Computed values

We ran r2SCAN on hexagonal Sc2Fe3Cu (#194) and found that its magnetic moment per atom is 0.94 μ_B/atom.